- SrPb3Se4 in Pm-3m: DFT-PBEsol volume 29 Å³ per atom
- NiAs-type IrSn, biaxial ε$_∥$ = +0.8%, (0001) plane: DFT-r2SCAN resistivity times mean free path, ρλ (in the basal plane) 9.967 10⁻¹⁶ Ω m², resistivity times mean free path, ρλ (along c) 14.36 10⁻¹⁶ Ω m², energy relative to the unstrained cell 1.912 meV/atom, mean in-plane stress, positive in tension 1.978 GPa